At the r2SCAN+rVV10 level, a neutral In atom on Si's site in clean Si(001)-2×1, strained by −3.0% in its plane (2.22 nm² cell) (remark: includes a rearrangement of the surface) shows a d̄(In–host), fourth layer, under-row site of 2.58 Å.

According to r²SCAN, ruthenium in an interstitial position in 4H-carborundum (net spin 1 μB at charge -1 and 0 μB at charge -2) (remark: such energies were too low in their lab check) has an E_opt (vertical), electron photoionization to the conduction band from charge -2 of 1.02 eV and a vertical optical emission energy, defect to valence band, charge -2 before capture of 1.59 eV.

At the HSE06-D3(BJ)//r2SCAN+rVV10 with a CCSD(T) cluster correction level, the etch step (*O)SiF3 + HF(g) + MeOH(g) → *OH + CH3OH(g) + SiF4(g) (HF breaking the last Si-O back bond, with MeOH as the proton's relay; once the site has reacted with 2 HF) on OH-terminated SiO2(101) (α-cristobalite, single silanols, 4.9 OH nm⁻²) (1.63 nm² cell) (remark: r2SCAN+rVV10 missed its lab check on barriers; the saddle may be that of another motion) shows an activation energy from the adsorbed state of 0.68 eV, a barrier height relative to the separated reactants of -0.45 eV, an Ea,rev (from adsorbed products) of 0.64 eV and an effective barrier (largest energy rise from an earlier to a later state along the pathway, including desorption) of 1.11 eV.

At the PBE0-D3(BJ) on r2SCAN+rVV10 geometries level, the reaction Si-O + HBr → Si-Br + H-O of one molecule with one Si-O bond in glassy SiO_x at x = 1.75 (Si40O70 structural model) (at one 1.62 Å bond picked as typical, with the attacked Si bonded to 4 O, and the leaving O to 2 Si at an angle of 127° to the bond) (remark: the glass is a bond-switching model) shows a calculated band gap Eg at Γ of the pristine host (no molecule present) of 6.54 eV and a calculated reactant-state energy gap of the cell at the Gamma point (molecule alongside) of 6.53 eV.